Computed values

Task: estimate the r2SCAN+rVV10 result for a supported Mg_5 cluster on bare GaAs(110) (most stable cluster geometry obtained, surface reaction not included) (remark: this method missed its lab check; a larger cell may hold a lower, longer shape; the flat form isn't level).
Answer: energy to remove one atom from the cluster as an isolated adatom 0.59 eV